- Ba4SrO5 in I4/m: r2SCAN meta-GGA formation energy per atom -2.79 eV/atom
- tetragonal Cu2HgSnTe4 in I-4: r²SCAN+rVV10 formation energy per atom -0.16 eV/atom
- orthorhombic ZnBe7O8 in Cmc21: r2SCAN meta-GGA formation energy per atom -2.77 eV/atom
- monoclinic Tl2In10Ge3Te19 in C2: r²SCAN+rVV10 formation energy per atom -0.33 eV/atom
- NaCuGe2Te3 in P63mc: HSEsol formation energy per atom -0.28 eV/atom
- rhombohedral YNbOTe2 in R-3m: HSE06+D3 formation energy per atom -1.80 eV/atom
- MgTi2NbN4 in Cmmm: r2SCAN meta-GGA formation energy per atom -1.58 eV/atom
- NiPd4O5 in Ama2: r²SCAN+U formation energy per atom -0.75 eV/atom
- PbFCl-type ZrOS: r2SCAN meta-GGA formation energy per atom -2.77 eV/atom
- In6Se3S4 in R3: r2SCAN meta-GGA formation energy per atom -0.61 eV/atom
- monoclinic BS in P2/m: r2SCAN meta-GGA formation energy per atom -0.43 eV/atom
- YPb3 in I4/mmm: r2SCAN meta-GGA formation energy per atom -0.34 eV/atom [measured: YPb3 (Pm-3m): formation enthalpy -112.1 kJ/mol, or -0.2905 eV/atom (direct isoperibol calorimetry)]
- trigonal Sc2HfH6 in P-3m1: r²SCAN+D4 formation energy per atom -0.75 eV/atom
- cubic InNbO3 in Pm-3m: r2SCAN meta-GGA formation energy per atom -2.15 eV/atom
- rhombohedral CaAl3 in R-3m: r2SCAN meta-GGA formation energy per atom -0.26 eV/atom
- Ruddlesden-Popper Sr2MnO4: r²SCAN+U formation energy per atom -2.74 eV/atom
- tetragonal MgMnPd in P4/nmm: r2SCAN meta-GGA formation energy per atom -0.45 eV/atom
- cubic Pb3WN4 in I-43m: r2SCAN meta-GGA formation energy per atom 0.25 eV/atom
- triclinic Cs3SrBiZrTe3 in P-1: r2SCAN meta-GGA formation energy per atom -1.17 eV/atom
- TiAlSi in Cmcm: r2SCAN meta-GGA formation energy per atom -0.50 eV/atom
- rhombohedral WSiP3 in R-3m: rev-vdW-DF2 formation energy per atom -0.29 eV/atom
- AgBiGe2Se4 in Cm: r²SCAN+D4 formation energy per atom -0.23 eV/atom
- orthorhombic ZnN2O2F4 in Pmmn: r²SCAN+rVV10 formation energy per atom -1.21 eV/atom
- orthorhombic CsLiMg3Bi2Se in Aem2: r²SCAN+rVV10 formation energy per atom -0.79 eV/atom